DFT results

the (110) W7Mo24Cr surface (Fm-3m) (NM calculation) was studied in DFT (r2SCAN), where its surface formation energy equals 3.13 J m⁻².